{"compound": "tantalum nickel boride (TaNiB3)", "space_group": "Cmcm, no. 63", "method": "r²SCAN", "11 component of the elastic stiffness tensor in Voigt notation [GPa]": 483, "12 component of the elastic stiffness tensor in Voigt notation [GPa]": 169, "13 component of the elastic stiffness tensor in Voigt notation [GPa]": 172, "22 component of the elastic stiffness tensor in Voigt notation [GPa]": 604, "23 component of the elastic stiffness tensor in Voigt notation [GPa]": 132, "33 component of the elastic stiffness tensor in Voigt notation [GPa]": 618}
{"compound": "cerium nickel boride (CeNiB4)", "space_group": "I4/mmm, no. 139", "method": "r²SCAN", "11 component of the elastic stiffness tensor in Voigt notation [GPa]": 391, "12 component of the elastic stiffness tensor in Voigt notation [GPa]": 112, "13 component of the elastic stiffness tensor in Voigt notation [GPa]": 75.1, "33 component of the elastic stiffness tensor in Voigt notation [GPa]": 473, "44 component of the elastic stiffness tensor in Voigt notation [GPa]": 143, "66 component of the elastic stiffness tensor in Voigt notation [GPa]": 166}
{"compound": "copper(II) tungstate (CuWO4)", "space_group": "P-1, no. 2", "method": "r²SCAN", "11 component of the elastic stiffness tensor in Voigt notation [GPa]": 112, "12 component of the elastic stiffness tensor in Voigt notation [GPa]": 59.8, "13 component of the elastic stiffness tensor in Voigt notation [GPa]": 39.8, "22 component of the elastic stiffness tensor in Voigt notation [GPa]": 182, "23 component of the elastic stiffness tensor in Voigt notation [GPa]": 93.1, "33 component of the elastic stiffness tensor in Voigt notation [GPa]": 171}
{"compound": "Fe2Pd3Pt intermetallic", "space_group": "Cmmm, no. 65", "method": "r²SCAN", "44 component of the elastic stiffness tensor in Voigt notation [GPa]": 92.5, "55 component of the elastic stiffness tensor in Voigt notation [GPa]": 105, "66 component of the elastic stiffness tensor in Voigt notation [GPa]": 83.7}
{"compound": "C12H8Hg2I4N6", "space_group": "P-1, no. 2", "method": "r²SCAN+rVV10", "24 component of the elastic stiffness tensor in Voigt notation [GPa]": -4.2, "25 component of the elastic stiffness tensor in Voigt notation [GPa]": 1.3, "26 component of the elastic stiffness tensor in Voigt notation [GPa]": -4.2, "34 component of the elastic stiffness tensor in Voigt notation [GPa]": 2.1, "35 component of the elastic stiffness tensor in Voigt notation [GPa]": 0.1, "36 component of the elastic stiffness tensor in Voigt notation [GPa]": 0.2}
{"compound": "Ca2O11P3V", "space_group": "P21/c, no. 14", "method": "r²SCAN+U", "44 component of the elastic stiffness tensor in Voigt notation [GPa]": 41.1, "55 component of the elastic stiffness tensor in Voigt notation [GPa]": 48.3, "66 component of the elastic stiffness tensor in Voigt notation [GPa]": 39.3, "15 component of the elastic stiffness tensor in Voigt notation [GPa]": 0.0, "25 component of the elastic stiffness tensor in Voigt notation [GPa]": -4.9, "35 component of the elastic stiffness tensor in Voigt notation [GPa]": 19.4}
{"compound": "strontium calcium copper germanide (SrCaCuGe3)", "space_group": "Fmmm, no. 69", "method": "r²SCAN", "11 component of the elastic stiffness tensor in Voigt notation [GPa]": 163, "12 component of the elastic stiffness tensor in Voigt notation [GPa]": 17.5, "13 component of the elastic stiffness tensor in Voigt notation [GPa]": 43.2, "22 component of the elastic stiffness tensor in Voigt notation [GPa]": 97.3, "23 component of the elastic stiffness tensor in Voigt notation [GPa]": 16.4, "33 component of the elastic stiffness tensor in Voigt notation [GPa]": 159}
{"compound": "Zr2MoGa intermetallic", "space_group": "P4/mmm, no. 123", "method": "r²SCAN", "11 component of the elastic stiffness tensor in Voigt notation [GPa]": 219, "12 component of the elastic stiffness tensor in Voigt notation [GPa]": 104, "13 component of the elastic stiffness tensor in Voigt notation [GPa]": 92.9, "33 component of the elastic stiffness tensor in Voigt notation [GPa]": 185, "44 component of the elastic stiffness tensor in Voigt notation [GPa]": 40.2, "66 component of the elastic stiffness tensor in Voigt notation [GPa]": 53.5}
{"compound": "barium aluminum silicide (Ba4Al3Si5)", "space_group": "P-6m2, no. 187", "method": "r²SCAN", "11 component of the elastic stiffness tensor in Voigt notation [GPa]": 109, "12 component of the elastic stiffness tensor in Voigt notation [GPa]": 35.8, "13 component of the elastic stiffness tensor in Voigt notation [GPa]": 22.6, "33 component of the elastic stiffness tensor in Voigt notation [GPa]": 86.5, "44 component of the elastic stiffness tensor in Voigt notation [GPa]": 38.6}
{"compound": "La3Cu2Ag", "space_group": "P4/mmm", "method": "r²SCAN", "11 component of the elastic stiffness tensor in Voigt notation [GPa]": 80.8, "12 component of the elastic stiffness tensor in Voigt notation [GPa]": 41.5, "13 component of the elastic stiffness tensor in Voigt notation [GPa]": 43.9, "33 component of the elastic stiffness tensor in Voigt notation [GPa]": 77.5, "44 component of the elastic stiffness tensor in Voigt notation [GPa]": 21.8, "66 component of the elastic stiffness tensor in Voigt notation [GPa]": 21.1}
{"compound": "alpha-Sm2S3", "space_group": "Pnma", "method": "r²SCAN", "11 component of the elastic stiffness tensor in Voigt notation [GPa]": 116, "12 component of the elastic stiffness tensor in Voigt notation [GPa]": 57.6, "13 component of the elastic stiffness tensor in Voigt notation [GPa]": 63.6, "22 component of the elastic stiffness tensor in Voigt notation [GPa]": 159, "23 component of the elastic stiffness tensor in Voigt notation [GPa]": 54.1, "33 component of the elastic stiffness tensor in Voigt notation [GPa]": 126}
{"compound": "Sc2CoGa2 intermetallic", "space_group": "C2/m, no. 12", "method": "r²SCAN", "44 component of the elastic stiffness tensor in Voigt notation [GPa]": 71.1, "55 component of the elastic stiffness tensor in Voigt notation [GPa]": 61.9, "66 component of the elastic stiffness tensor in Voigt notation [GPa]": 50.9, "15 component of the elastic stiffness tensor in Voigt notation [GPa]": -2.8, "25 component of the elastic stiffness tensor in Voigt notation [GPa]": 17.1, "35 component of the elastic stiffness tensor in Voigt notation [GPa]": -7.8}
{"compound": "RhPtSn4 intermetallic", "space_group": "P4/mmm, no. 123", "method": "r²SCAN", "11 component of the elastic stiffness tensor in Voigt notation [GPa]": 158, "12 component of the elastic stiffness tensor in Voigt notation [GPa]": 87.2, "13 component of the elastic stiffness tensor in Voigt notation [GPa]": 85.0, "33 component of the elastic stiffness tensor in Voigt notation [GPa]": 160, "44 component of the elastic stiffness tensor in Voigt notation [GPa]": 36.6, "66 component of the elastic stiffness tensor in Voigt notation [GPa]": 37.2}
{"compound": "Ti6MoZn5", "space_group": "Cmmm", "method": "r²SCAN", "44 component of the elastic stiffness tensor in Voigt notation [GPa]": 95.1, "55 component of the elastic stiffness tensor in Voigt notation [GPa]": 92.6, "66 component of the elastic stiffness tensor in Voigt notation [GPa]": 15.6}
{"compound": "B5GdNiO10", "space_group": "P21/c, no. 14", "method": "r²SCAN+U", "44 component of the elastic stiffness tensor in Voigt notation [GPa]": 110, "55 component of the elastic stiffness tensor in Voigt notation [GPa]": 84.5, "66 component of the elastic stiffness tensor in Voigt notation [GPa]": 94.3, "15 component of the elastic stiffness tensor in Voigt notation [GPa]": 39.9, "25 component of the elastic stiffness tensor in Voigt notation [GPa]": 13.8, "35 component of the elastic stiffness tensor in Voigt notation [GPa]": -0.9}
{"compound": "CrZrTi2S6", "space_group": "R3", "method": "r²SCAN", "15 component of the elastic stiffness tensor in Voigt notation [GPa]": 3.0}
{"compound": "Pd3PtIn4 intermetallic", "space_group": "R3, no. 146", "method": "r²SCAN", "11 component of the elastic stiffness tensor in Voigt notation [GPa]": 179, "12 component of the elastic stiffness tensor in Voigt notation [GPa]": 106, "13 component of the elastic stiffness tensor in Voigt notation [GPa]": 108, "33 component of the elastic stiffness tensor in Voigt notation [GPa]": 185, "44 component of the elastic stiffness tensor in Voigt notation [GPa]": 40.2, "14 component of the elastic stiffness tensor in Voigt notation [GPa]": 5.6}
{"compound": "β-GeN2Sr2", "method": "r²SCAN", "44 component of the elastic stiffness tensor in Voigt notation [GPa]": 40.5, "55 component of the elastic stiffness tensor in Voigt notation [GPa]": 25.8, "66 component of the elastic stiffness tensor in Voigt notation [GPa]": 41.9}
{"compound": "La2MgWO6", "space_group": "P-1", "method": "r²SCAN+U", "11 component of the elastic stiffness tensor in Voigt notation [GPa]": 224, "12 component of the elastic stiffness tensor in Voigt notation [GPa]": 89.9, "13 component of the elastic stiffness tensor in Voigt notation [GPa]": 128, "22 component of the elastic stiffness tensor in Voigt notation [GPa]": 259, "23 component of the elastic stiffness tensor in Voigt notation [GPa]": 114, "33 component of the elastic stiffness tensor in Voigt notation [GPa]": 280}
{"compound": "scandium palladium arsenide (ScPdAs)", "space_group": "Pnma, no. 62", "method": "r²SCAN", "11 component of the elastic stiffness tensor in Voigt notation [GPa]": 185, "12 component of the elastic stiffness tensor in Voigt notation [GPa]": 93.8, "13 component of the elastic stiffness tensor in Voigt notation [GPa]": 79.4, "22 component of the elastic stiffness tensor in Voigt notation [GPa]": 206, "23 component of the elastic stiffness tensor in Voigt notation [GPa]": 109, "33 component of the elastic stiffness tensor in Voigt notation [GPa]": 234}
{"compound": "strontium manganese nitride (Sr5MnN5)", "space_group": "C2/m, no. 12", "method": "r²SCAN", "46 component of the elastic stiffness tensor in Voigt notation [GPa]": -2.4}
{"compound": "Sm2Ru3Sn5 intermetallic", "space_group": "I-43m, no. 217", "method": "r²SCAN", "11 component of the elastic stiffness tensor in Voigt notation [GPa]": 176, "12 component of the elastic stiffness tensor in Voigt notation [GPa]": 86.7, "44 component of the elastic stiffness tensor in Voigt notation [GPa]": 37.4}
{"compound": "magnesium gold oxide (MgAuO2)", "space_group": "P-1, no. 2", "method": "r²SCAN", "45 component of the elastic stiffness tensor in Voigt notation [GPa]": -25.6, "46 component of the elastic stiffness tensor in Voigt notation [GPa]": -15.9, "56 component of the elastic stiffness tensor in Voigt notation [GPa]": 22.9}
{"compound": "copper niobate (CuNb2O6)", "space_group": "P-1, no. 2", "method": "r²SCAN", "11 component of the elastic stiffness tensor in Voigt notation [GPa]": 236, "12 component of the elastic stiffness tensor in Voigt notation [GPa]": 90.9, "13 component of the elastic stiffness tensor in Voigt notation [GPa]": 74.1, "22 component of the elastic stiffness tensor in Voigt notation [GPa]": 209, "23 component of the elastic stiffness tensor in Voigt notation [GPa]": 87.6, "33 component of the elastic stiffness tensor in Voigt notation [GPa]": 168}
{"compound": "Zr2Ir2Zn intermetallic", "space_group": "Immm, no. 71", "method": "r²SCAN", "11 component of the elastic stiffness tensor in Voigt notation [GPa]": 235, "12 component of the elastic stiffness tensor in Voigt notation [GPa]": 148, "13 component of the elastic stiffness tensor in Voigt notation [GPa]": 164, "22 component of the elastic stiffness tensor in Voigt notation [GPa]": 330, "23 component of the elastic stiffness tensor in Voigt notation [GPa]": 102, "33 component of the elastic stiffness tensor in Voigt notation [GPa]": 242}
{"compound": "F4InSb", "space_group": "P21/c, no. 14", "method": "r²SCAN+rVV10", "46 component of the elastic stiffness tensor in Voigt notation [GPa]": -3.5}
{"compound": "lithium tetrafluoroaurate (LiAuF4)", "space_group": "C2/c, no. 15", "method": "r²SCAN", "11 component of the elastic stiffness tensor in Voigt notation [GPa]": 77.4, "12 component of the elastic stiffness tensor in Voigt notation [GPa]": 21.7, "13 component of the elastic stiffness tensor in Voigt notation [GPa]": 27.5, "22 component of the elastic stiffness tensor in Voigt notation [GPa]": 28.7, "23 component of the elastic stiffness tensor in Voigt notation [GPa]": 27.0, "33 component of the elastic stiffness tensor in Voigt notation [GPa]": 69.3}
{"compound": "Ca5In4Al", "space_group": "P4/mmm", "method": "r²SCAN", "11 component of the elastic stiffness tensor in Voigt notation [GPa]": 51.5, "12 component of the elastic stiffness tensor in Voigt notation [GPa]": 30.6, "13 component of the elastic stiffness tensor in Voigt notation [GPa]": 32.3, "33 component of the elastic stiffness tensor in Voigt notation [GPa]": 49.8, "44 component of the elastic stiffness tensor in Voigt notation [GPa]": 42.2, "66 component of the elastic stiffness tensor in Voigt notation [GPa]": 41.9}
{"compound": "Nb3Pd2Cu intermetallic", "space_group": "P4/mmm, no. 123", "method": "r²SCAN", "11 component of the elastic stiffness tensor in Voigt notation [GPa]": 340, "12 component of the elastic stiffness tensor in Voigt notation [GPa]": 113, "13 component of the elastic stiffness tensor in Voigt notation [GPa]": 135, "33 component of the elastic stiffness tensor in Voigt notation [GPa]": 313, "44 component of the elastic stiffness tensor in Voigt notation [GPa]": 109, "66 component of the elastic stiffness tensor in Voigt notation [GPa]": 17.0}
{"compound": "strontium calcium gallium silicide (SrCaGaSi)", "space_group": "Amm2, no. 38", "method": "r²SCAN", "44 component of the elastic stiffness tensor in Voigt notation [GPa]": 28.1, "55 component of the elastic stiffness tensor in Voigt notation [GPa]": 32.9, "66 component of the elastic stiffness tensor in Voigt notation [GPa]": 44.2}
{"compound": "bismuth copper oxide (BiCu2O4)", "space_group": "I41/a, no. 88", "method": "r²SCAN", "11 component of the elastic stiffness tensor in Voigt notation [GPa]": 210, "12 component of the elastic stiffness tensor in Voigt notation [GPa]": 108, "13 component of the elastic stiffness tensor in Voigt notation [GPa]": 115, "33 component of the elastic stiffness tensor in Voigt notation [GPa]": 359, "44 component of the elastic stiffness tensor in Voigt notation [GPa]": 39.9, "66 component of the elastic stiffness tensor in Voigt notation [GPa]": 41.8}
{"compound": "yttrium ruthenium antimonide (YRuSb2)", "space_group": "P4/nmm, no. 129", "method": "r²SCAN", "11 component of the elastic stiffness tensor in Voigt notation [GPa]": 158, "12 component of the elastic stiffness tensor in Voigt notation [GPa]": 74.2, "13 component of the elastic stiffness tensor in Voigt notation [GPa]": 51.1, "33 component of the elastic stiffness tensor in Voigt notation [GPa]": 127, "44 component of the elastic stiffness tensor in Voigt notation [GPa]": 45.2, "66 component of the elastic stiffness tensor in Voigt notation [GPa]": 69.5}